DFT results

Task: estimate the vdW-DF-cx result for a 2D sheet of Sc2Te3 in No. 166 (3 layers).
Answer: ionization potential 5.18 eV